At the r2SCAN on HSE06 geometries level, a Ta_{Ga} center in cubic GaAs (charge +1, spin 1/2, about D2d symmetry, nucleus: As with 4 Ga at 2.45 to 2.46 Å, 4.7 Å from the atom with the most spin, mean of 8 alike) shows a ⁷⁵As NQCC of 6.65 MHz and an integrated spin magnetization in the atom's Voronoi volume of 0.002 electrons.